Calculated properties

1. Si(001)-2×1 with all other surface sites capped by H, band of the symmetric Ge-H stretch of GeH3 bonded to Ge (one mode per cell) at the reacting site after the step GeH4(g) → GeH3* + H* (at the two atoms of one dimer (bare Ge and bare Ge)), lateral cell size 2.4 nm²: PBEsol (remark: not checked against measurements; the product may have lower forms; rough, from few k-points) infrared intensity (per cell, summed over both in-plane directions) 70 km/mol